Simulation summary

Hg2NpO4 in P-1 was studied in r2SCAN+rVV10 shifted to the HSE06 gap, where its refractive index extrapolated to infinite wavelength equals 2.54, its optical permittivity ε_opt equals 6.47, its 589 nm refractive index equals 2.96, its Δn (long-wavelength limit) equals 0.605, its birefringence at 589 nm equals 0.750 and its energy at which direct absorption first reaches 1 per micrometre equals 2.11 eV.
C16H22Ce2O14P4 in P-1 was studied in r2SCAN+rVV10 shifted to the HSE06 gap, where its refractive index extrapolated to infinite wavelength equals 1.65, its optical permittivity ε_opt equals 2.72, its 589 nm refractive index equals 1.66, its Δn (long-wavelength limit) equals 0.153, its birefringence at 589 nm equals 0.164 and its Abbe number (νd) equals 57.
C12H14Cl4N4O2Pt in P-1 was studied in r2SCAN shifted to the HSE06 gap + SOC, where its refractive index extrapolated to infinite wavelength equals 1.87, its optical permittivity ε_opt equals 3.51, its 589 nm refractive index equals 1.98, its Δn (long-wavelength limit) equals 0.332, its birefringence at 589 nm equals 0.379 and its energy at which direct absorption first reaches 1 per micrometre equals 2.52 eV.
GaNiO3 in P-1 was studied in r2SCAN+U shifted to the HSE06 gap, where its refractive index extrapolated to infinite wavelength equals 2.49, its optical permittivity ε_opt equals 6.19, its 589 nm refractive index equals 2.88, its Δn (long-wavelength limit) equals 0.511, its birefringence at 589 nm equals 0.699 and its energy at which direct absorption first reaches 1 per micrometre equals 2.19 eV.
C19H14Cl2N2O in P-1 was studied in r2SCAN+rVV10 shifted to the HSE06 gap, where its refractive index extrapolated to infinite wavelength equals 1.93, its optical permittivity ε_opt equals 3.73, its 589 nm refractive index equals 2.10, its Δn (long-wavelength limit) equals 0.475, its birefringence at 589 nm equals 0.745 and its energy at which direct absorption first reaches 1 per micrometre equals 2.60 eV.
Within r2SCAN+rVV10 shifted to the HSE06 gap, C28H22Cl2N4O8Re2 in P-1 is found to have a refractive index extrapolated to infinite wavelength of 1.88, an optical permittivity ε_opt of 3.55, a 589 nm refractive index of 1.97, a Δn (long-wavelength limit) of 0.175, a birefringence at 589 nm of 0.247 and an Abbe number (νd) of 11.
Within r2SCAN+U+rVV10 shifted to the HSE06 gap, F11OV3 in P2_1 is found to have a refractive index extrapolated to infinite wavelength of 1.74, an optical permittivity ε_opt of 3.03, a 589 nm refractive index of 1.77, a Δn (long-wavelength limit) of 0.148, a birefringence at 589 nm of 0.158 and an Abbe number (νd) of 31.
K2O7TeU in P2_1/c was studied in r2SCAN shifted to the HSE06 gap, where its refractive index extrapolated to infinite wavelength equals 1.82, its optical permittivity ε_opt equals 3.31, its 589 nm refractive index equals 1.86, its Δn (long-wavelength limit) equals 0.042, its birefringence at 589 nm equals 0.037 and its Abbe number (νd) equals 32.
Within r2SCAN+rVV10 shifted to the HSE06 gap, NiPS in Pbcn is found to have a refractive index extrapolated to infinite wavelength of 3.28, an optical permittivity ε_opt of 10.8, a 589 nm refractive index of 3.80, a Δn (long-wavelength limit) of 0.479, a birefringence at 589 nm of 0.479 and an energy at which direct absorption first reaches 1 per micrometre of 2.24 eV.
HLi2PSr in Cmcm was studied in r2SCAN shifted to the HSE06 gap, where its refractive index extrapolated to infinite wavelength equals 2.46, its optical permittivity ε_opt equals 6.05, its 589 nm refractive index equals 2.70, its Δn (long-wavelength limit) equals 0.123, its birefringence at 589 nm equals 0.166 and its energy at which direct absorption first reaches 1 per micrometre equals 2.53 eV.
O5Sr2Zn3 in Immm was studied in r2SCAN shifted to the HSE06 gap, where its refractive index extrapolated to infinite wavelength equals 1.99, its optical permittivity ε_opt equals 3.95, its 589 nm refractive index equals 2.05, its Δn (long-wavelength limit) equals 0.074, its birefringence at 589 nm equals 0.089 and its energy at which direct absorption first reaches 1 per micrometre equals 3.21 eV.
AlBa3Bi3 in Cmce was studied in r2SCAN+rVV10 shifted to the HSE06 gap, where its refractive index extrapolated to infinite wavelength equals 3.33, its optical permittivity ε_opt equals 11.1, its 589 nm refractive index equals 3.76, its Δn (long-wavelength limit) equals 0.166, its birefringence at 589 nm equals 0.222 and its energy at which direct absorption first reaches 1 per micrometre equals 1.04 eV.